When unstrained ZnTe (F-43m) is measured, the electron mass is 0.116 m_e (magneto-optical). With DFT (PBE), we obtain for zinc telluride (space group F-43m, #216) (-1.5% (110) biaxial strain) an electron band mass of 0.09 m_e.
With DFT (PBEsol), we obtain for tetragonal lithium indium oxide ((001)-plane biaxial strain: +2%, cell clamped out of plane) an electron band mass of 0.28 m_e.